Computed values

A vacancy of Ge next to interstitial F in diamond-cubic Ge [Fd-3m] (at the measured lattice, charge -2, spin 1/2, about C1 symmetry, nucleus: Ge with 4 Ge at 2.45 to 2.49 Å, 7.57 Å from the atom with the most spin) was studied in PBEsol on HSE06 geometries (remark: probably depends on the cell's size; sensitive to the k-mesh; the isotropic part lacks core polarization), where its a<sub>iso</sub>(⁷³Ge) equals -6.38 MHz and its ⁷³Ge axial hyperfine parameter b (defined by A∥ = a + 2b) equals -1.66 MHz.
Within HSE06 ΔSCF on r2SCAN+rVV10 geometries, a Si atom (in SiH3; bonded to 3 H, and to O of the surface) of reacted trisilylamine (split into H6NSi2 (on Si) and SiH3 (on O)) on dried non-crystalline SiO<sub>2</sub> with strained, surface-exposed Si and free OH at an areal density of 1.4 nm⁻² (0.69 nm⁻² coverage) (remark: its lab check passed, but had no case like this; one small patch, and a learned potential made the glass; the surface is metastable, as it has a lower form; other products may be lower) is found to have an E<sub>B</sub>(Si 2p3/2) (adsorbate-free surface E<sub>vac</sub> = 0, calibrated to one experimental line) of 107.28 eV and a Si 2p3/2 chemical shift referenced to the substrate's own Si 2p3/2 line of -1.57 eV.
Within r2SCAN on r2SCAN+rVV10 geometries, a C atom (bonded to 3 H and C; one of 6 alike) of gaseous bis(tert-butyl)tellurium (Te(tBu)2) (isolated, in vacuum) is found to have a ground-state Bader charge of C of 0.04 e, a Bader charge on core-ionised C, counting the hole's positive charge of -1.09 e and an initial-state ΔBE(C 1s) range across like atoms (max − min) of 0.10 eV.
Within harmonic transition-state theory on rev-vdW-DF2, the reaction Ti(N(CH3)2)2Cl* + Al(CH3)3Cl* → Ti(N(CH3)2)2(CH3)Cl* + Al(CH3)2Cl* on Al-terminated Al3Ti(110) (remark: this method missed its lab check on barriers) is found to have a log10 of the forward rate coefficient in s⁻¹ per surface site at 200 °C, for unit coverages of the reactants of -1.0, a log10 of the forward rate coefficient in s⁻¹ per surface site at 300 °C, for unit coverages of the reactants of 1.2 and a log10 of the forward rate coefficient in s⁻¹ per surface site at 400 °C, for unit coverages of the reactants of 2.7.
Within rev-vdW-DF2, the dissociation of adsorbed SiCl<sub>2</sub> into adsorbed SiCl and Cl on the Ni/Si-terminated NiSi(111) surface (remark: this method missed its lab check) is found to have a reaction barrier measured from the adsorbed reactant of 0.35 eV and an E<sub>TS</sub> − E(gas-phase reactant) of -2.05 eV.
the overall reaction MoBr<sub>4</sub> (g) + 2H<sub>2</sub> (g) → Mo (s) + 4HBr (g) was studied in optB88-vdW//rev-vdW-DF2 (remark: this method missed its lab check, putting depositions too far uphill), where its electronic contribution to the reaction energy equals 1.17 eV, its ΔG<sub>rxn</sub> (200 °C, each gas at 1 bar) equals 0.52 eV, its ΔG<sub>rxn</sub> (300 °C, each gas at 1 bar) equals 0.39 eV and its ΔG<sub>rxn</sub> (400 °C, each gas at 1 bar) equals 0.27 eV.
the aqueous conversion of [Hf(C6H5O7)(OH)2(H2O)2]⁻ (capped trigonal prismatic, singlet, ligand bound by 1 alcohol O and 2 carboxyl O, protonated at carboxyl O) to [Hf(C6H6O7)(OH)3(H2O)]⁻ (octahedral, singlet, ligand bound by 1 alcohol O and 1 carboxyl O, protonated at carboxyl O ×2) (balanced by liquid water; ligand, in any protonation state: citrate) was studied in ωB97M-V/SMD//B3LYP-D4 with 12 explicit outer waters and a learned potential's vibrations (remark: not checked against measurements; unsure by about 10 kJ/mol), where its ΔG° at 25 °C equals 24.0 kJ mol⁻¹.
Within RPBE//r2SCAN+rVV10, the reaction CH3* + H* → CH4(g) (recombinative desorption) at neighbouring atoms of two dimers in one row (Ge-CH3 and Ge-H) on otherwise clean Si(001)-(2×1) surface (surface supercell of 2.36 nm²) (remark: r2SCAN+rVV10 missed its lab check on barriers; the reference surface relaxed to a lower form) is found to have a ΔE‡ of 2.01 eV and a reverse barrier from the adsorbed products of 1.89 eV.